Computed values

uncovered (111) face of copper, intact adsorbed AlCl3, adsorbed at a surface density of 1.14 × 10¹⁴ per cm² by r2SCAN on r2SCAN+rVV10 geometries → Φ_(surface+adsorbate) 5.44 eV